DFT results

B3LYP-D4/C-PCM gives the first intermediate in the aqueous cleavage of the Ge-N bond of GeF3-NHGe(OH)3 (a cluster model of the oxidised surface of a nitride of Ge) by acid hydrolysis with H3O⁺ (3 further explicit waters, etchant at 1 mol/L, associative path; at this point: adduct) a length of the Ge–N bond to the leaving group of 1.813 Å, a germanium–oxygen distance in the new bond of 1.964 Å and an entering group–reaction centre–leaving group bond angle of 97 deg.